Computed values

Calculations on the O-B pair (ON–BSi) in sinoite (Si2N2O) (charge -1, spin 1/2, about C1 symmetry, nucleus: Si with 1 O at 1.65 Å and 3 N at 1.69 to 1.75 Å, 3.07 Å from the atom with the most spin) with DFT-HSE06 (remark: this charge is never the stable one; the isotropic part lacks core polarization) yield an isotropic ²⁹Si hyperfine parameter A_iso of -179 MHz and an anisotropic ²⁹Si hyperfine constant b (A∥ = a + 2b) of -6.49 MHz.
Calculations on the O-Se pair (O_i–Se_Si) in Si-I (charge +1, spin 1/2, about Cs symmetry, nucleus: Si with 1 O at 1.60 Å, 2 Si at 2.32 Å and 1 Se at 2.44 Å, 4.09 Å from the atom with the most spin) with r2SCAN on HSE06 geometries (remark: probably depends on the cell's size; the isotropic part lacks core polarization) yield an isotropic ²⁹Si hyperfine parameter A_iso of -20.7 MHz and an anisotropic ²⁹Si hyperfine constant b (A∥ = a + 2b) of -6.06 MHz.
Calculations on the Ti-F pair (TiHf–FO) in zircon-type HfSiO4 (charge 0, spin 1/2, about Cs symmetry, nucleus: Si with 4 O at 1.62 to 1.63 Å, 3.45 Å from the atom with the most spin) with PBEsol on HSE06 geometries (remark: the isotropic part lacks core polarization) yield an isotropic ²⁹Si hyperfine parameter A_iso of -8.52 MHz and an anisotropic ²⁹Si hyperfine constant b (A∥ = a + 2b) of -0.72 MHz.
Calculations on the Li-B pair (Li_i–B_Si) in alpha-quartz SiO2 (P3221) (charge +1, spin 1/2, about C1 symmetry, nucleus: Si with 4 O at 1.60 to 1.63 Å, 3.45 Å from the atom with the most spin) with PBEsol on HSE06 geometries (remark: the isotropic part lacks core polarization) yield an isotropic ²⁹Si hyperfine parameter A_iso of 2.75 MHz and an anisotropic ²⁹Si hyperfine constant b (A∥ = a + 2b) of -0.47 MHz.
Calculations on the Ga-Be pair (GaSi–BeSi) in 4H-SiC (4H polytype, charge 0, spin 1/2, on the hexagonal site of Si and the hexagonal site of Si, about C1 symmetry, nucleus: Si with 4 C at 1.85 to 1.91 Å, 1.85 Å from the atom with the most spin) with DFT-HSE06 (remark: not fully relaxed; probably depends on the cell's size; the isotropic part lacks core polarization) yield an isotropic ²⁹Si hyperfine parameter A_iso of 14.6 MHz and an anisotropic ²⁹Si hyperfine constant b (A∥ = a + 2b) of -0.83 MHz.
Calculations on interstitial vanadium (V, which isn't a vacancy) in zinc-blende SiGe (F-43m) (an ordered alloy, charge +1, spin 2, about Td symmetry, nucleus: Si with 4 Ge at 2.40 Å, 6.06 Å from the atom with the most spin, mean of 12 alike) with DD-PBE0 on HSE06 geometries (remark: the ground state is unsure; a mean over unlike nuclei or directions; the isotropic part lacks core polarization) yield an isotropic ²⁹Si hyperfine parameter A_iso of -2.42 MHz and an anisotropic ²⁹Si hyperfine constant b (A∥ = a + 2b) of -0.16 MHz.
With DFT-HSE06, we obtain for interstitial Ir (Ir_i) in beta-Si3N4 (charge +2, spin 1/2, about Ci symmetry, nucleus: Si with 4 N at 1.70 to 1.78 Å, 2.84 Å from the atom with the most spin, mean of 2 alike) (remark: the isotropic part lacks core polarization) an isotropic ²⁹Si hyperfine parameter A_iso of 2.70 MHz and an anisotropic ²⁹Si hyperfine constant b (A∥ = a + 2b) of -0.56 MHz.
With DD-PBE0 on HSE06 geometries, we obtain for the Y-Si pair (YAl–SiAl) in wurtzite AlN (P63mc) (charge 0, spin 1/2, about C1 symmetry, nucleus: Si with 4 N at 1.76 to 1.87 Å, part of the defect and with the most spin) (remark: the isotropic part lacks core polarization) an isotropic ²⁹Si hyperfine parameter A_iso of -85.4 MHz and an anisotropic ²⁹Si hyperfine constant b (A∥ = a + 2b) of -19.2 MHz.